DFT results

ZrO2 with the monoclinic P21/c crystal structure, +3% biaxial strain relative to the polar phase's (101) plane, lowest-energy orientation for this phase; r²SCAN+rVV10; average Born effective charge of Zr 5.33 e; average Born effective charge of O -2.66 e